DFT results

In5Al3As8 (R3m); HSE06; theoretical smallest direct gap 0.937 eV
rhombohedral HfNb3O6 (#148); HSE06; theoretical band gap 2.03 eV
cubic MgSc2Al (#225); LDA; elastic constant C44 81.20 GPa; Poisson's ratio (Hill average) 0.239; longitudinal speed of sound in a polycrystal 6.686 km/s; transverse speed of sound in a polycrystal 3.913 km/s; elastic Debye temperature 479.3 K
trigonal In2AlPAs2 (#156); PBEsol; transverse speed of sound in a polycrystal 2.599 km/s; elastic Debye temperature 293.6 K
BaPbO3 (I4/mcm), on the lattice of BaZrO3; PBEsol; highest zone-centre vibration of the computed cell 698.2 cm⁻¹
CdHg2In3Sb3S3 (Cm); r²SCAN; mean distance from Cd to its 4 nearest neighbours 2.690 Å; mean distance from Hg to its 4 nearest neighbours 2.754 Å
tetragonal Cs2AgCl7 (#139); SCAN (remark: doubtful); hole mass (harmonic mean over directions) 1.177 m_e
monoclinic NbW2CN2 (#8); PBEsol+DMFT; largest lasting moment of a d shell in the paramagnet 0.015 μB; largest instantaneous moment of a d shell 1.587 μB; mass enhancement of the quasiparticles 1.019
ZnWO4 (P2/c), +1.2% uniaxial strain along [001]; PBEsol; lowest optical phonon at the zone centre (negative if imaginary) 86.51 cm⁻¹; mean electronic relative permittivity 5.448; long-wavelength refractive index (mean over directions) 2.334 [experiment: unstrained ZnWO4 (P2/c): refractive index 2.19 (single crystal, at 633 nm)]
tetragonal VCu3 (#139); MACE-MPA-0 (machine-learned potential); volume 12.6 Å³/atom
monoclinic YSc2GaN4 (#6); r²SCAN; lowest optical phonon at the zone centre (negative if imaginary) 91.90 cm⁻¹
orthorhombic ZrVNb2N4 (#25); PBEsol (remark: without LO-TO splitting); highest zone-center phonon 694 cm-1
tetragonal Ta3VMo2 (#123); PBEsol; elastic constant C33 344.9 GPa; elastic constant C44 53.48 GPa; Drude plasma energy (mean over directions) 7.028 eV; Drude plasma energy (in the basal plane) 7.435 eV; Drude plasma energy (along c) 6.133 eV; resistivity times mean free path, ρλ (mean over directions) 5.933 10⁻¹⁶ Ω m²
tetragonal Ga3P2As (#119), ε_biax = -1% in the (001) plane; PET-OMat-S (machine-learned potential); lowest optical phonon at the zone centre (negative if imaginary) 79.56 cm⁻¹
Fe3AlSi2 (P4/mmm); LDA; density of states within about 0.4 eV of the Fermi level 0.632 states/eV per atom
calcium titanate-type magnesium aluminum oxide; LDA (remark: doubtful: it includes the strain energy of another functional's geometry); formation energy -3.48 eV/atom [experiment: MgAl2O4 (spinel, Fd-3m): formation enthalpy -2300.3 kJ/mol (298 K, assessed for consistency with phase equilibria)]